* AsP3Sc4 (Pm-3m, no. 221): LDA E_mix (ref. ScAs and ScP, both Fm-3m) 8.222 meV atom⁻¹